Computed values

SCAN predicts that cubic In4PdNi3 (Im-3m) has a density of states within about 0.4 eV of the Fermi level of 0.450 states/eV per atom.

HSE06 predicts that trigonal Cu9Au2Ga (P-3m1) has a density of states within about 0.4 eV of the Fermi level of 0.253 states/eV per atom.